Task: estimate the r²SCAN result for K2Nd2IrO7 in R-3c.
Answer: m*_DOS (electrons) 5.8 mₑ, effective DOS Nc (T = 300 K) 3.5e+20 per cm³, gap to the next-higher conduction band in the same spin channel 0.00 eV, hole mass 12 mₑ, valence band DOS mass 16 mₑ and effective density of states in the valence band at 300 K 1.6e+21 per cm³

Task: estimate the r²SCAN result for TlLa(SeO3)2 in C2/c, no. 15.
Answer: m*_DOS (electrons) 2.3 mₑ, effective DOS Nc (T = 300 K) 8.5e+19 per cm³, energy distance from the lowest conduction band to the next 0.24 eV, hole mass 3.8 mₑ, valence band DOS mass 9.4 mₑ and effective density of states in the valence band at 300 K 7.2e+20 per cm³

Task: estimate the r²SCAN result for Na2ReF7 in C2/c, no. 15.
Answer: m*_DOS (electrons) 30 mₑ, effective DOS Nc (T = 300 K) 4.2e+21 per cm³, gap to the next-higher conduction band in the same spin channel 0.02 eV, hole mass 37 mₑ, valence band DOS mass 23 mₑ and effective density of states in the valence band at 300 K 2.7e+21 per cm³

Q: What does r2SCAN+rVV10 give for Ru(CO)3(BF4)2·3H2O in R-3?
A: The m*_DOS (electrons) is 9.8 mₑ, the effective DOS Nc (T = 300 K) is 7.7e+20 per cm³, the energy distance from the lowest conduction band to the next is 0.00 eV, the hole mass is 37 mₑ, the valence band DOS mass is 22 mₑ and the effective density of states in the valence band at 300 K is 2.7e+21 per cm³.

Task: estimate the r2SCAN+rVV10 result for Cs4AuIBr2 in P2/m, no. 10.
Answer: m*_DOS (electrons) 1.1 mₑ, effective DOS Nc (T = 300 K) 2.9e+19 per cm³, energy distance from the lowest conduction band to the next 0.36 eV, hole mass 5.7 mₑ, valence band DOS mass 5.1 mₑ and effective density of states in the valence band at 300 K 2.9e+20 per cm³

Task: estimate the r2SCAN+rVV10 result for KHo2CuSe4 in Cmcm.
Answer: m*_DOS (electrons) 0.95 mₑ, effective DOS Nc (T = 300 K) 2.3e+19 per cm³, energy distance from the lowest conduction band to the next 0.00 eV, hole mass 0.68 mₑ, valence band DOS mass 0.87 mₑ and effective density of states in the valence band at 300 K 2e+19 per cm³

Task: estimate the r2SCAN+U+rVV10 result for CrSbF10 in P21/c.
Answer: m*_DOS (electrons) 19 mₑ, effective DOS Nc (T = 300 K) 2e+21 per cm³, gap to the next-higher conduction band in the same spin channel 0.00 eV, energy of the opposite-spin conduction band minimum above the CBM 0.89 eV, hole mass 39 mₑ and valence band DOS mass 13 mₑ

Task: estimate the r²SCAN result for Nb2CoIrGe2 in Pm, no. 6.
Answer: m*_DOS (electrons) 0.64 mₑ, effective DOS Nc (T = 300 K) 1.3e+19 per cm³, energy distance from the lowest conduction band to the next 0.00 eV, hole mass 1.2 mₑ, valence band DOS mass 2.2 mₑ and effective density of states in the valence band at 300 K 8.1e+19 per cm³

Q: What does r2SCAN+rVV10 give for BaLaSe2F in P4/nmm, no. 129?
A: The m*_DOS (electrons) is 0.91 mₑ, the effective DOS Nc (T = 300 K) is 2.2e+19 per cm³, the energy distance from the lowest conduction band to the next is 0.57 eV, the hole mass is 1.8 mₑ, the valence band DOS mass is 5.1 mₑ and the effective density of states in the valence band at 300 K is 2.9e+20 per cm³.

Task: estimate the r2SCAN+rVV10 result for Li3Ho2YTe6 in C2/m, no. 12.
Answer: m*_DOS (electrons) 1.1 mₑ, effective DOS Nc (T = 300 K) 2.8e+19 per cm³, energy distance from the lowest conduction band to the next 0.39 eV, hole mass 0.59 mₑ, valence band DOS mass 1.8 mₑ and effective density of states in the valence band at 300 K 5.8e+19 per cm³

Task: estimate the r2SCAN+U result for CsSrUBr6 in P-31c, no. 163.
Answer: m*_DOS (electrons) 11 mₑ, effective DOS Nc (T = 300 K) 9e+20 per cm³, gap to the next-higher conduction band in the same spin channel 0.00 eV, energy of the opposite-spin conduction band minimum above the CBM 0.37 eV, valence band DOS mass 29 mₑ and effective density of states in the valence band at 300 K 3.8e+21 per cm³

Q: What does r2SCAN+rVV10 give for Bi2GeS4 in Pnma, no. 62?
A: The m*_DOS (electrons) is 0.53 mₑ, the effective DOS Nc (T = 300 K) is 9.6e+18 per cm³, the energy distance from the lowest conduction band to the next is 0.00 eV, the hole mass is 1.0 mₑ, the valence band DOS mass is 1.6 mₑ and the effective density of states in the valence band at 300 K is 5.2e+19 per cm³.

Q: What does r²SCAN give for AlNbO4 in Pbcn, no. 60?
A: The m*_DOS (electrons) is 2.7 mₑ, the effective DOS Nc (T = 300 K) is 1.1e+20 per cm³, the energy distance from the lowest conduction band to the next is 0.00 eV, the hole mass is 1.8 mₑ, the valence band DOS mass is 2.9 mₑ and the effective density of states in the valence band at 300 K is 1.2e+20 per cm³.

Q: What does r²SCAN give for Li3TiF8 in Cmcm?
A: The m*_DOS (electrons) is 6.3 mₑ, the effective DOS Nc (T = 300 K) is 4e+20 per cm³, the gap to the next-higher conduction band in the same spin channel is 0.14 eV, the energy of the opposite-spin conduction band minimum above the CBM is 3.22 eV, the hole mass is 7.0 mₑ and the valence band DOS mass is 6.0 mₑ.

Q: What does r²SCAN give for Tl2HgF8 in C2/m, no. 12?
A: The m*_DOS (electrons) is 0.40 mₑ, the effective DOS Nc (T = 300 K) is 6.4e+18 per cm³, the energy distance from the lowest conduction band to the next is 3.30 eV, the hole mass is 2.9 mₑ, the valence band DOS mass is 4.6 mₑ and the effective density of states in the valence band at 300 K is 2.5e+20 per cm³.

Task: estimate the r²SCAN result for pyrochlore Tl2Ge2O7.
Answer: m*_DOS (electrons) 0.13 mₑ, effective DOS Nc (T = 300 K) 1.2e+18 per cm³, energy distance from the lowest conduction band to the next 3.04 eV, hole mass 7.1 mₑ, valence band DOS mass 16 mₑ and effective density of states in the valence band at 300 K 1.7e+21 per cm³